Simulation summary

Y3LuB4 [Cm] | r²SCAN | avg. distance from B to its 2 NNs: 1.704 Å